Computed values

Crystal  Symmetry  System  Method  Remark  Result
wurtzite ZnO  -  N on the O site adjacent to Ag on the Zn site, charge 0, spin 1, about C1 symmetry, nucleus: Ag with 1 N at 2.02 Å and 3 O at 2.15 to 2.25 Å, part of the defect, 2.02 Å from the atom with the most spin  r²SCAN on HSE06 geometries  the ground state is unsure  Voronoi atomic spin population ρ 0.429 electrons
oxidation of the Si–Si bond in the silicon cluster model SiH2(OH)-SiF3 by HO2⁻ in aqueous solution  -  3 further explicit waters, etchant at 1 mol/L, multistep oxidation  r²SCAN-D4/SMD//B3LYP-D4  this method missed its lab check; the change with temperature is unreliable; counts from a minimum that may not be reached  log10(k_Eyring/s⁻¹) per bond at 80 °C with 1 mol/L etchant 6.2
monoclinic ZrO2  -  O vacancy defect adjacent to Si on the Zr site, charge +1, spin 1/2, on the O site with 3 Zr at a mean 2.09 Å, about C1 symmetry, nucleus: Si with 4 O at 1.66 to 1.70 Å, part of the defect, 3.36 Å from the atom with the most spin  HSE  this charge is never the stable one; the isotropic part lacks core polarization  ²⁹Si isotropic hyperfine coupling constant -4.29 MHz; axial spin-dipolar term b of the ²⁹Si A-tensor (A∥ = a_iso + 2b) -0.30 MHz
amorphous Ga-Zn oxide (Ga:Zn = 2:1)  -  O atom (neighbours Ga at 1.84 Å (which has 4 O), Ga at 1.85 Å (3 O), Zn at 2.04 Å (4 O); 4.84 Å from the defect) at an O vacancy holding one H (charge 0; as H on metal; the missing O was bonded to 2 Ga and 1 Zn; nearest metals Ga at 1.6 Å, Zn at 1.8 Å, Ga at 3.0 Å, Zn at 3.3 Å and Ga at 3.4 Å)  HSE06 on r²SCAN geometries  not checked against measurements; a learned potential made the glass; this form is never the stable one in HSE06  isotropic ¹⁷O hyperfine constant a_iso -44.0 MHz; principal ¹⁷O hyperfine coupling constant of smallest magnitude -28.6 MHz; ¹⁷O hyperfine coupling Ayy (intermediate-magnitude principal value) -29.1 MHz; principal ¹⁷O hyperfine coupling constant of largest magnitude -74.4 MHz
polar orthorhombic (Pca21) ZrO2 with Ca on 6.25% of the cation sites and Ta on 12.5% of the cation sites  -  stress-free, one quasi-random Zr26Ta4Ca2O64 cell  r²SCAN+rVV10  -  cell volume normalised by the number of cation sites 33.87 Å3; mean polar displacement of the anions from their fluorite sites 0.267 Å
α-Al2O3  R-3c  Ge on the Al site adjacent to C on the O site, charge +1, spin 1, about C1 symmetry, nucleus: Al with 5 O at 1.82 to 2.04 Å and 1 C at 2.11 Å, 2.11 Å from the atom with the most spin  DD-PBE0 on HSE06 geometries  the isotropic part lacks core polarization  a_iso(²⁷Al) 16.1 MHz; ²⁷Al anisotropic hyperfine constant b (A∥ = a + 2b) 4.36 MHz
reaction Ir(CH2CHCHCH2)(Cp)* → Ir(CH2CHCCH2)(Cp)* + H* on Ir(211) precovered with 7.7 O per nm²  -  1.82 nm² cell  harmonic transition-state theory on RPBE//rev-vdW-DF2  the barrier may be too high, as the path starts above the reactants' lowest state; may be too fast, as any rise to the separated fragments isn't counted; the reactant is unbound in this method, so this means little  decadic logarithm of the forward rate coefficient in s⁻¹ at 200 °C -0.6; decadic logarithm of the forward rate coefficient in s⁻¹ at 300 °C 1.8; decadic logarithm of the forward rate coefficient in s⁻¹ at 400 °C 3.4
a-Ga-Zn-O (cation ratio Ga:Zn = 5:1)  -  Ga atom (bonded to 4 O; 3.08 Å from the defect) at an O vacancy with one H 2.4 Å away (charge -1; as H on metal; the missing O was bonded to 3 Ga; the metals nearest to the vacant site are Ga at 1.5 Å, Ga at 1.7 Å, Ga at 2.1 Å, Ga at 3.1 Å and Zn at 3.4 Å)  r²SCAN  such values missed their lab check; a learned potential made the glass; metals trap two of the electrons  NQCC C_Q for Ga-71 11.8 MHz; quadrupole asymmetry parameter η 0.52
Ti5Si3  P63/mcm  Os diffusion by exchange with a vacancy, on Ti's site, paired with a vacancy of Ti  optB86b-vdW on r²SCAN geometries  the same calculation in r2SCAN missed its lab check  activation energy for diffusion with a frozen-in vacancy concentration 2.95 eV
α-quartz SiO2(10-10) with 7.6 vicinal silanols per nm²  -  etch step (*O)2Si(OH)2 + H2O(g) + H2O(g) → (*O)Si(OH)3 + *OH + H2O(g) (H2O breaking the Si-O back bond, with a second H2O as the proton's relay; once the site has reacted with 1 H2O), 1.31 nm² cell  HSE06-D3(BJ)//r²SCAN+rVV10 with a ωB97M-V cluster correction  not checked against measurements  energy of co-adsorption of both molecules prior to reaction (exothermic negative) -1.30 eV; ΔE (separated reactants → separated products) 0.27 eV; reaction energy from separated reactants to adsorbed products -0.16 eV
substitutional tantalum on an niobium site in a-NbN  -  mean over sites  r²SCAN  not checked against measurements; a learned potential made the glass; sites were chosen for an easy hop of the host's atom  attractive interaction energy with a neighbouring Nb vacancy (negative if repulsive) 0.07 eV; migration energy for exchange with a neighbouring Nb vacancy 1.46 eV; excess activation energy of vacancy-mediated hopping over Nb's own (hop barrier difference less vacancy binding) -0.02 eV
the reaction Ta(CH3)3Cl2* → Ta(CH3)2Cl2* + CH3* on Si-terminated TaSi2(10-12) precovered with 6.5 I per nm²  -  1.53 nm² cell  rev-vdW-DF2  this method missed its lab check on clean surfaces' barriers; the surface itself rearranges; the layer rearranges into a higher form than its reference, and a lower one may exist; the search may have missed a lower arrangement of the layer; only an estimate, as no saddle converged  apparent activation energy relative to the gas-phase reactant 1.34 eV
4H-SiC  -  Pt interstitial, 4H polytype, neutral, averaged over directions  PBEsol (partly with r²SCAN force constants) + T-matrix and Boltzmann transport  the same calculation in r2SCAN missed its lab check; rough, as it's largely extrapolated to long waves; from a small supercell, whose images affect the defect strongly  300 K lattice thermal conductivity at a defect density of 1E21 cm-3 24.6 W/mK
HfN  Fm-3m  free-standing [100] nanowire (d = 0.44 nm), 6 atoms per repeat, as Hf3N3  r²SCAN  magnetic here, unlike the bulk, perhaps spuriously; another spin state competes  largest atomic moment, m_max 0.03 μ_B; lowest signed atom-resolved magnetic moment (positive along the largest moment) 0.00 μ_B; net magnetic moment per 6-atom cell (sum of atomic moments) 0.06 μ_B
clean (-111) facet of m-HfO2  -  band of the symmetric C-H stretch of CH3 bonded to Si (the lower in wavenumber of 2 such; one mode per cell) at the reacting site after the step SiMe3Cl → SiMe3* + Cl*, 1.3 nm² cell  rev-vdW-DF2  not checked against measurements; the product may have lower forms  IIR per cell (E ⊥ surface) 1.8 km/mol
near-interface Al_Ga in the pseudomorphic Al0.25Ga0.75N/GaN(0001) heterostructure  -  6.2 Å into the GaN from interface 1, the Ga face, (0001), of GaN against Al0.25Ga0.75N, at a site bonded to 4 N  r²SCAN  one site in one model; shallow levels aren't counted  charge state stable throughout the band gap of GaN 0.00 e